Simulation summary

| formula | system | theory | ΔSr(T = 298 K, P = 1 bar) [J/(mol K)] | reaction zero-point energy change ΔE_ZPE [kJ/mol] |
|---|---|---|---|---|
| the gas-phase oxidative addition Ru(PhEt) + PH3 → RuH(PhEt)(PH2) | PhEt: ethylbenzene | ωB97X-D3(BJ) (ωB97X-V for some structures) | -167.0 | 11.8 |